First-principles data

We ran optB86b-vdW on the point defect W_Cu^0 (14-fold site) in Al6Cu2RuW (Amm2) (30-atom simulation cell) and found that its density of states N(E) averaged over approximately E_F ± 0.4 eV is 0.412 states/eV per atom.

We ran r2SCAN+SOC on a (10-10) slab of Al2Mo3Ti3 (R32) (d_slab = 6.1 Å) and found that its density of states N(E) averaged over approximately E_F ± 0.2 eV is 0.897 states/eV per atom.

When Al6CoCu (Pmmm) is calculated with r2SCAN+rVV10, the density of states N(E) averaged over approximately E_F ± 0.4 eV is 0.424 states/eV per atom.

We ran PET-OMat-S (machine-learned potential) on the (100) surface of Ni3In (I4/mmm) (3.8 Å film) and found that its E_surf is 1.48 J m⁻².

We ran EV93 on a (10-10) film of Sc3As2S (about 10 Å thick ({211} on the underlying cubic axes), with Bi for the outermost Sc) (remark: doubtful) and found that its WF is 3.73 eV.

When a (11-20) slab of C3Si2Ti (P3m1) (d_slab = 7.8 Å) is calculated with GGA-PBEsol, the IP is 4.64 eV.

When the point defect I_Te (6-fold site) in delta-Sb2Te (1 of 12 replaced) is calculated with HSE06+D3(BJ), the density of states N(E) averaged over approximately E_F ± 0.4 eV is 0.284 states/eV per atom.

We ran GGA-PBEsol on a neutral O vacancy (4-fold site) in Mg2V2O7 (C2/m) (33-atom cell, from the pure elements) and found that its energy of formation is 4.46 eV.

When TiNi4Cu3 (I4/mmm) is calculated with EAM (force field), the Hill-averaged shear modulus G_H is 59.59 GPa, the Hill-averaged Young's modulus is 155.7 GPa, the second-order elastic constant C11 is 175.4 GPa, the second-order elastic constant C12 is 108.9 GPa, the second-order elastic constant C13 is 114.3 GPa and the second-order elastic constant C33 is 178.2 GPa.

When the point defect Au_Pt in L1₂-ordered AgPt3 (1 of 24 replaced) is calculated with r2SCAN+SOC, the density of states N(E) averaged over approximately E_F ± 0.4 eV is 0.848 states/eV per atom.

We ran HSE on the point defect Ag_Pt in PtRhSr6 (P-31c) (1 of 4 replaced) and found that its density of states N(E) averaged over approximately E_F ± 0.4 eV is 0.542 states/eV per atom.

When the (110) surface of Ti4Ga5Sn (P4/m) (4.5 Å film) is calculated with r²SCAN, the WF is 3.70 eV.